{"compound": "bare monoclinic-phase HfO₂ (001) substrate", "system": "F atom (bonded to C; F-C 1.36 Å; one of 3 alike) of intact adsorbed hexafluoroacetylacetone (enol), coverage 0.95 per nm²", "method": "HSE06 ΔSCF on r2SCAN+rVV10 geometries", "remark": "not checked against measurements; the surface is metastable, as it has a lower form; at best metastable, as a reacted form is lower; a bond of the surface opens", "core-level F 1s binding-energy shift (relative to F bonded to C in gaseous Hhfac, F-C 1.35 Å) [eV]": -1.10}